First-principles data

| crystal | system | functional | remark | log10 k (s⁻¹) for barrier crossing from the adsorbed state, 100 °C | log10 k (s⁻¹) for barrier crossing from the adsorbed state, 200 °C | log10 k (s⁻¹) for barrier crossing from the adsorbed state, 300 °C | log10 k (s⁻¹) for barrier crossing from the adsorbed state, 400 °C |
|---|---|---|---|---|---|---|---|
| AlN(10-10), with one NH2 on each top Al and one H on each top N | reaction N-H* + TiCl4 → N-TiCl3* + HCl (first ligand exchange), 0.93 nm² cell | transition-state theory on r2SCAN+rVV10 | this method missed its lab check on barriers; other bonds change too; the products lie above the transition state | 6.2 | 7.5 | 8.3 | 8.9 |